Simulation summary

With EV93, we obtain for the (11-20) surface of CsLuTe2 (R-3m) (4.4 Å film) an ionisation energy of 4.4 eV.